## Al1 As4 B1 Ga2 (space group P3m1, No. 156)
DFT-PBEsol results
elastic constant C44: 37.94 GPa
Poisson's ratio (Hill average): 0.256
Vickers hardness (empirical estimate): 6.899 GPa
longitudinal speed of sound in a polycrystal: 5.355 km/s
transverse speed of sound in a polycrystal: 3.067 km/s
elastic Debye temperature: 371.4 K